Calculated properties

With PET-OMat-S (machine-learned potential), we obtain for Hf2TiVO8 in Pmm2 (+1.6% uniaxial strain along [010]) a mean atomic volume of 13.0 Å³ per atom.